Q: What does r²SCAN give for B2 CdAu in Pm-3m?
A: The net moment is 0.00 μB per atom.

Q: What does r²SCAN give for BiNa3O3 in I-43m?
A: The net moment is 0.00 μB per atom.